Calculated properties

When Al₂MnCu (space group P4/mmm, tetragonal) is calculated with GGA-PBEsol, the density of states within about 0.2 eV of the Fermi level is 0.404 states/eV per atom, the mean Fermi velocity is 4.460 10⁵ m/s, the spin polarisation near the Fermi level is -1.91 % and the largest spin moment on one atom is 2.228 μB.